Within DFT-r2SCAN, hexagonal V2GeC (P6_3/mmc, no. 194) is found to have a net magnetization of 0.00 Bohr magnetons per atom.

Within r2SCAN+U, gamma-MnO2 (C2/m, no. 12) is found to have a net magnetization of 0.33 Bohr magnetons per atom.

tetragonal SnSr3Cl8 (I4/mmm, no. 139) was studied in r2SCAN+rVV10, where its net magnetization equals 0.00 Bohr magnetons per atom.

Within HSE06+D3, coccinite (HgI2) is found to have a net magnetization of 0.00 Bohr magnetons per atom.

orthorhombic ZnMgK4O4 (Pban, no. 50) was studied in DFT-r2SCAN, where its net magnetization equals 0.00 Bohr magnetons per atom.

Within DFT-r2SCAN, tetragonal Nb3Hf4H (I-4m2, no. 119) is found to have a net magnetization of 0.00 Bohr magnetons per atom.

cubic NbTa (Pm-3m, no. 221) was studied in DFT-r2SCAN, where its net magnetization equals 0.00 Bohr magnetons per atom.

Within r2SCAN+rVV10, SrAcClF4 (R3m) is found to have a net magnetization of 0.00 Bohr magnetons per atom.

Within DFT-r2SCAN, tetragonal CuSc2H (I-4m2, no. 119) is found to have a net magnetization of 0.11 Bohr magnetons per atom.

Within DFT-r2SCAN, monoclinic Mg2SrTeO6 (C2/m, no. 12) is found to have a net magnetization of 0.00 Bohr magnetons per atom.

Nb3BN (Cmcm) was studied in DFT-PBEsol, where its net magnetization equals 0.00 Bohr magnetons per atom.

Within DFT-r2SCAN, TiMoH4 (P4/mmm) (remark: the magnetic order is undecided) is found to have a net magnetization of 0.02 Bohr magnetons per atom.

Within DFT-PBE, V2Si (I4/mmm) is found to have a net magnetization of 0.00 Bohr magnetons per atom.

hexagonal RhSb (P6_3/mmc, no. 194) was studied in DFT-r2SCAN, where its net magnetization equals 0.00 Bohr magnetons per atom.

monoclinic SnNa2O3 (C2/m, no. 12) was studied in DFT-r2SCAN, where its net magnetization equals 0.00 Bohr magnetons per atom.

Within r2SCAN+rVV10, orthorhombic ZnCs2Br4 (Pnma, no. 62) is found to have a net magnetization of 0.00 Bohr magnetons per atom.

monoclinic Mo3Se2Br (P2_1/m, no. 11) was studied in rev-vdW-DF2, where its net magnetization equals 0.00 Bohr magnetons per atom.

Within DFT-r2SCAN, orthorhombic AlLiCl4 (Pmn2_1, no. 31) is found to have a net magnetization of 0.00 Bohr magnetons per atom.

orthorhombic InLaBa2N (Cmcm, no. 63) was studied in DFT-r2SCAN, where its net magnetization equals 0.00 Bohr magnetons per atom.

Within DFT-r2SCAN, Y2Pb5Sn (Pmmm) is found to have a net magnetization of 0.00 Bohr magnetons per atom.

Within DFT-r2SCAN, Ni3RhH4 (Pm-3m) is found to have a net magnetization of 0.10 Bohr magnetons per atom.

Within DFT-r2SCAN, rhombohedral Be2Mg2P2S (R-3m, no. 166) is found to have a net magnetization of 0.00 Bohr magnetons per atom.

Within r2SCAN+rVV10, tetragonal NaKH2 (I-4m2, no. 119) is found to have a net magnetization of 0.00 Bohr magnetons per atom.

monoclinic Ga2SnGeO8B2 (P2_1/m, no. 11) was studied in r2SCAN+rVV10, where its net magnetization equals 0.00 Bohr magnetons per atom.